First-principles data

| Crystal | Symmetry | System | Functional | Surface energy [J/m²] |
|---|---|---|---|---|
| MnSe | P63mc | (10-10) surface, ending in MnSe over MnSe | r2SCAN meta-GGA | 0.5 |